formula	space group	case	theory	remark	result	lab value
AsGa2N	No. 156	ε_biax = -1% in the (0001) plane	GGA-PBEsol	-	ρ(300 K) 36.6 uOhm cm	-
B2BaO6Pb	No. 148	-	GGA-PBEsol	-	c13 69.68 GPa; c33 101.2 GPa; c44 31.22 GPa; Voigt-Reuss-Hill Poisson ratio ν_VRH 0.340; aggregate compressional wave velocity V_P 4.948 km s⁻¹; shear sound speed (polycrystalline) 2.436 km s⁻¹	-
CoCu10Pt	No. 12	under 1.5 GPa	MACE-MPA-0 (machine-learned potential)	without LO-TO splitting	highest Γ-point phonon frequency 246 cm⁻¹	-
Ga	No. 166	under 3 GPa	r²SCAN	-	lattice parameter a 6.879 Å; density ρ 5.618 g/cc; mean distance to the closest neighbouring atom 2.477 Å; d_min(Ga–first shell) 2.369 Å; first-shell Ga bond distance (max.) 2.644 Å; volume strain ε_V -4.889 %	Ga (face-centred orthorhombic, Cmce) at ambient pressure: density 5.91 g/cm³ (293 K)
ordered In0.5GaAl0.5NAs	No. 6	under 2 GPa	HISS	-	density of states within about 0.2 eV of the Fermi energy 0.058 states/eV per atom	-
Ba2CoGa	No. 160	+0.5% strain applied along the [11-20] axis	PET-OMat-S (machine-learned potential)	without LO-TO splitting	highest Γ-point phonon frequency 177 cm⁻¹	-
AlCoFeV	No. 216	-	GGA-PBEsol	without LO-TO splitting	highest Γ-point phonon frequency 375 cm⁻¹	-
ordered In0.6Ga0.2Al0.2P	No. 160	constrained to the In3GaAlAs5 lattice	GGA-PBEsol	without LO-TO splitting	highest Γ-point phonon frequency 387 cm⁻¹	-
RbTe	Pbam	-	GGA-PBEsol	-	bulk elastic modulus 15 GPa	-
Nb2Zr	No. 63	-	PET-MAD-S 1.6 (machine-learned potential)	without LO-TO splitting	highest Γ-point phonon frequency 204 cm⁻¹	-
Cd5S4Se2Sn	No. 164	-	r²SCAN	without LO-TO splitting	highest Γ-point phonon frequency 258 cm⁻¹	-
In2NOTi6	No. 225	-	MACE-MPA-0 (machine-learned potential)	-	bulk elastic modulus 129 GPa	-
wurtzite MgS	-	-	r²SCAN	-	κ_l,avg (300 K) 40.30 W/(m K); κ_L perpendicular to c at room temperature 39.92 W/(m K); κ_L along the c axis at room temperature 41.07 W/(m K); isotropic average of the lattice thermal conductivity tensor at room temperature in the absence of isotopic disorder 42.75 W/(m K)	-
CaGeN	P4/nmm	-	mTASK	-	computed electronic band gap 0.00 eV	-
S5SeZn6	No. 156	-	PET-MAD-S 1.6 (machine-learned potential)	-	heat of formation -0.99 eV per atom	-
At6H3LaSc2	No. 8	-	r²SCAN+D3(BJ)	-	volume per atom 27.7 A^3/atom	-
NbNiV2	No. 123	-	MACE-MPA-0 (machine-learned potential)	-	volume per atom 14.3 A^3/atom	-
Cu2GaO4Sc	No. 164	ε_biax = +2.25% in the (0001) plane	GGA-PBEsol	-	lowest optical-branch frequency at the BZ center (negative for an imaginary mode) 49.24 cm⁻¹; κ_l,avg (300 K) 11.01 W/(m K); κ_L perpendicular to c at room temperature 8.982 W/(m K); κ_L along the c axis at room temperature 15.06 W/(m K); isotropic average of the lattice thermal conductivity tensor at room temperature in the absence of isotopic disorder 11.15 W/(m K)	-
NaLiAgAs	F-43m	-	GGA-PBEsol	-	density ρ 5.144 g/cc; mean distance to the closest neighbouring atom 2.815 Å; lattice parameter a 6.501 Å; mean As-site bond distance (CN = 8) 2.815 Å	-
Mo2W	No. 2	ε_biax = -3% in the (010) plane	r²SCAN	-	lowest optical-branch frequency at the BZ center (negative for an imaginary mode) 127.5 cm⁻¹	-
ordered Cd0.6Hg0.4S0.8Te0.2	No. 44	-	GGA-PBEsol	-	volume per atom 26.6 A^3/atom	-
BaScGa	P4/nmm	-	SevenNet-l3i5 (machine-learned potential)	doubtful: it relaxed to a cell whose proportions differ from the given one's by over 8%	G_H 12.50 GPa; modulus of elasticity (Hill average) 32.39 GPa; c11 53.07 GPa; c12 16.32 GPa; c13 21.68 GPa; c33 25.74 GPa	-
C3CdMg2N6	No. 12	-	r²SCAN	-	bulk elastic modulus 104 GPa	-
Al8CoFeMn2	No. 139	-	r²SCAN	doubtful	volume per atom 13.3 A^3/atom	-
LaLuS2	R-3m	-	GGA-PBEsol	-	θ_D from the mean sound velocity 315.7 K	-
ordered Sc0.25Ga0.25Al0.5N	No. 156	-1% strain applied along the [0001] axis	HSE	-	computed electronic band gap 4.21 eV	-
AuPdZr4	No. 123	-	GGA-PBEsol	-	c33 153.8 GPa; c44 72.41 GPa; Voigt-Reuss-Hill Poisson ratio ν_VRH 0.334; aggregate compressional wave velocity V_P 4.644 km s⁻¹; shear sound speed (polycrystalline) 2.317 km s⁻¹; θ_D from the mean sound velocity 285.3 K	-
NaO3At	R3c	-	GGA-PBEsol	-	volume per atom 14.7 A^3/atom	-
Al3VZr2	No. 166	-	r²SCAN	-	net magnetic moment μ 0.21 μB per atom	-
F6PdRb2	No. 164	-	vdW-DF2	-	c33 41.45 GPa; c44 9.32 GPa; Voigt-Reuss-Hill Poisson ratio ν_VRH 0.314; aggregate compressional wave velocity V_P 3.339 km s⁻¹; shear sound speed (polycrystalline) 1.738 km s⁻¹; θ_D from the mean sound velocity 224.5 K	-
GeHfO4	No. 88	ε_biax = +2.4% in the (001) plane	r²SCAN	-	ΔE vs. the undeformed cell 17.82 meV/atom; mean biaxial stress (tension positive) 11.14 GPa	-
Ga2S2Te	Cc	-	HSE	-	heat of formation -0.64 eV per atom	-